Computed values

## InScYN3 (Imm2, No. 44), Ti_In, 1-in-9 replacement
vdW-DF-C09 results
remark: doubtful: it includes the strain energy of another functional's geometry
substitution energy: -3.52 eV

## sillimanite (Al2SiO5), Sn_Al (4-fold site), 1-in-8 replacement
SevenNet-0 (machine-learned potential) results
substitution energy: 5.98 eV

## Ga5As4Sb (Cm, No. 8), Si_As (site 3 of 4), 1-in-12 replacement
PBE+D3 results
remark: doubtful: it includes the strain energy of another functional's geometry
substitution energy: 1.14 eV

## MoSTe (P-3m1, No. 164), Br_S, 1-in-8 replacement
MACE-MPA-0+D3(BJ) (machine-learned potential) results
substitution energy: 0.51 eV

## LiAlO2 (P41212), Mg substituting for Li, 1 in 8
PET-OMat-S+D3(BJ) (machine-learned potential) results
substitution energy: 1.31 eV

## AlGa5N3P3 (P3m1, No. 156), Si_N (next to 3 Al and 1 Ga), 1-in-9 replacement
PBE+D4 results
remark: doubtful: it includes the strain energy of another functional's geometry
substitution energy: 2.56 eV

## GaInP2 (R3m, No. 160), Sn_In (site 1 of 2), 1-in-8 replacement
MACE-MPA-0 (machine-learned potential) results
substitution energy: 0.65 eV

## Si4GeC3 (P-43m, No. 215), As_Ge, 1-in-4 replacement
PBEsol results
remark: doubtful: it includes the strain energy of another functional's geometry
substitution energy: -1.37 eV

## GaAlInP3 (P3m1), Mg substituting for Al, 1 in 4
PBEsol results
substitution energy: 0.95 eV

## Y2Mg (R32, No. 155), La_Y (next to 4 Mg and 8 Y), 1-in-16 replacement
MACE-MPA-0 (machine-learned potential) results
substitution energy: -0.02 eV

## In2AlP2Sb (I-4m2), Pb substituting for In, 1 in 10
BLYP results
remark: doubtful: it includes the strain energy of another functional's geometry
substitution energy: 0.97 eV

## rock-salt vanadium monocarbide (Fm-3m, No. 225), P_C, 1-in-16 replacement
PBEsol results
substitution energy: 1.25 eV